Computed values

Si dangling bond (backed by two Si and one Ge) with added H near the interface of HfO2/SiO2 on Si0.75Ge0.25(001) strained to Si, 0.5 Å below interface 1 on the Si0.75Ge0.25 side, top SiO2/Si0.75Ge0.25(001) interface by HISS (remark: one site in one model; shallow levels aren't counted; a lower structure may be missing) => stable charge across the gap of Si0.75Ge0.25 0.00 e
an O vacancy near the interface of SiO2 on Si0.75Ge0.25(001) strained to Si, 4.5 Å into the amorphous SiO2 from interface 2, at a site bonded to 2 Si by HSE06 (remark: one site in one model; shallow levels aren't counted) => stable charge across the gap of Si0.75Ge0.25 0.00 e